Crystal; Symmetry; Case; Functional; Density of states within about 0.2 eV of the Fermi level [states/eV per atom]
monoclinic ordered PdNiGe0.5Si1.5; Pm; +3% isotropic strain within the (001) plane; MS2; 0.255